When Cr6RuRhN2 [P4/mmm, tetragonal] is calculated with r²SCAN+rVV10 (remark: doubtful: it includes the strain energy of another functional's geometry), the enthalpy of formation is -0.09 eV per atom. We ran PBE+U on Na2NiV3O10 [Pm] and found that its enthalpy of formation is -2.06 eV per atom. When P2OTe2 [P4/nmm] is calculated with MACE-MPA-0 (machine-learned potential), the enthalpy of formation is 0.06 eV per atom. We ran GGA-PBE on YZr2Ni3Al3 [Imm2] and found that its enthalpy of formation is -0.63 eV per atom. When SnSi5C6 [P3m1, trigonal] is calculated with DFT-LDA (remark: doubtful: it includes the strain energy of another functional's geometry), the enthalpy of formation is 0.00 eV per atom. We ran GGA-PBEsol on ThCr2Si2-type LaCo2P2 [I4/mmm] and found that its enthalpy of formation is -1.08 eV per atom. We ran GGA-PBE on Si3C [P2_1/m, monoclinic] and found that its enthalpy of formation is 0.64 eV per atom. We ran r²SCAN on LaFe5 [P6/mmm] and found that its enthalpy of formation is 0.11 eV per atom. We ran GGA-PBE on Sr2TiSnO6 [P4/mmm, tetragonal] and found that its enthalpy of formation is -2.66 eV per atom. When BaPbZr2O6 [Pmm2, orthorhombic] is calculated with GGA-PBEsol, the enthalpy of formation is -2.98 eV per atom. We ran LAK on Cd7S4Se3 [R3m] (remark: doubtful: it includes the strain energy of another functional's geometry) and found that its enthalpy of formation is -0.88 eV per atom. We ran r²SCAN on NbTaSi4 [Pmma, orthorhombic] (remark: doubtful: it includes the strain energy of another functional's geometry) and found that its enthalpy of formation is -0.31 eV per atom. We ran GGA-PBEsol on ErTaC2 [R-3m, rhombohedral] and found that its enthalpy of formation is -0.53 eV per atom. We ran BLYP on MoCo2 [Fd-3m] (remark: doubtful: it includes the strain energy of another functional's geometry) and found that its enthalpy of formation is 0.11 eV per atom. When TaNb2CN2 [P3m1, trigonal] is calculated with GGA-PBE, the enthalpy of formation is -0.89 eV per atom. We ran TPSS on Pb2HfTiO6 [P4/mmm, tetragonal] (starting symmetry: Pmmm) (remark: doubtful: it includes the strain energy of another functional's geometry) and found that its enthalpy of formation is -2.48 eV per atom.